Within optB88-vdW//rev-vdW-DF2, Ir(CH2CH)* → Ir* + CH2CH* on the Ir(100) surface (remark: the same calculation in rev-vdW-DF2 missed its lab check) is found to have an intrinsic activation energy of the surface step, from the adsorbed reactant of 0.49 eV.